Computed values

formula & system & method & remark & log10 of the uptake rate on H-terminated SiGe over that on SiO2 (150 °C) \\
\hline
Si0.5Ge0.5(100)-(2×1), with one H on each dimer atom versus amorphous SiO2 with 4.1 OH per nm² & initial uptake of tricarbonyl(trimethylenemethane)ruthenium after the inhibitor (dimethylamino)trimethylsilane (100 Pa; a layer with a one-molecule gap in each cell wherever it stays), precursor pressure at the surface 10 Pa & transition-state theory on r²SCAN+rVV10 (no better than guessing on published processes) & this method missed its lab check on sticking probabilities; first steps on ideal surfaces, not a film's selectivity; one patch of a glass that a learned potential made; the reference surface relaxed to a lower form; the slab has a lower form; this approach missed its lab check on selectivity; uptake on H-terminated SiGe is rough; uptake on SiO2 is rough & 0.4 \\